DFT results

Calculations on tetragonal Pb2Si3Ge5 (#119) with PBEsol yield an E_form of 0.19 eV atom⁻¹.

With PBEsol, we obtain for cubic Li2CdPd (#225) a cell parameter a of 6.165 Å, a calculated density of 6.597 g/cm^3, an average nearest-neighbor distance ⟨d_NN⟩ of 2.669 Å and a mean bond length at the Pd site for 8-fold coordination of 2.669 Å.

Calculations on orthorhombic sodium triselenide (#36) with r2SCAN (remark: doubtful) yield a hole eff. mass (directional harmonic avg.) of 0.971 m_0.

Calculations on substitutional In on the Sn site (In_{Sn}) in trigonal TiSn2Se6 (#164) (with 12.5% indium) with PBE+D3(BJ) yield a largest on-site spin moment of 0.074 μ_B.

With PBEsol, we obtain for rhombohedral HfTaSi2(11-20) (#166) (5.5 Å thick layer) a surface energy γ of 2.14 J/m².

With LDA, we obtain for trigonal TaWS2Se2 (#156) a DOS within ~0.4 eV of E_F of 0.368 states/eV per atom.

With PET-OMAD-S+D3(BJ) (machine-learned potential), we obtain for cubic boron arsenide(110) (#216) (11.9 Å thick layer) a surface energy γ of 2.06 J/m².

Calculations on HfZrN2 (P4/mmm) with SevenNet-l3i5 (machine-learned potential) yield an excess enthalpy over a mechanical mixture of Fm-3m ZrN and Fm-3m HfN of 1.026 meV atom⁻¹.